{"compound": "beta-W-type InNb3", "method": "SevenNet-0 (machine-learned potential)", "heat of formation [eV/atom]": 0.04}
{"compound": "Pb2Sn2SSeTe2", "space_group": "No. 166", "system": "SL with (m, n) = (4, 4)", "method": "r²SCAN", "heat of formation [eV/atom]": -0.45}